{"formula": "Mg2 Mn3 Ni1 O8", "sg": "Cm", "xc": "r²SCAN", "calculated electronic band gap [eV]": 0.6}
{"formula": "Br9 Cs3 Sc2", "sg": "R3m", "xc": "r2SCAN+rVV10", "calculated electronic band gap [eV]": 3.3}
{"formula": "Li2 O5 V3", "sg": "C2/m", "xc": "r2SCAN+U", "calculated electronic band gap [eV]": 0.5}
{"formula": "Ba2 O6 Sn1 Tc1", "sg": "P4/mmm", "xc": "HSE06", "calculated electronic band gap [eV]": 1.9}